Calculated properties

DFT-r2SCAN predicts that a sheet of Zr2P2ClBr (remark: doubtful) has an ionization potential of 4.14 eV. HSEsol predicts that an atomically thin sheet of ordered Hf0.8Zr0.2Se2 (isotropic in-plane strain of +4.8%) has an ionization potential of 6.59 eV. DFT-PBEsol predicts that an atomically thin sheet of InLuAsCl (remark: doubtful) has an ionization potential of 4.88 eV. DFT-PBEsol predicts that a sheet of InSbSeTe2 (on the lattice of BiSbSeTe2) (remark: doubtful) has an ionization potential of 4.83 eV. MS2 gives a sheet of GeBi2Te4 an ionization potential of 5.23 eV. DFT-r2SCAN gives an atomically thin sheet of ordered W0.5Mo0.5O3 (remark: doubtful) an ionization potential of 8.51 eV. DFT-PBEsol gives an atomically thin sheet of ordered Hf0.5Zr0.5Se2 an ionization potential of 5.49 eV. DFT-PBEsol gives an atomically thin sheet of ordered Hf0.5Zr0.5S2 an ionization potential of 6.37 eV.